Q: What does r2SCAN+SOC give for a Sn-for-Zn substitution in wurtzite zinc telluride (substituted fraction x = 1/18) (remark: doubtful: it includes the strain energy of another functional's geometry)?
A: The energy of substitution is 1.89 eV.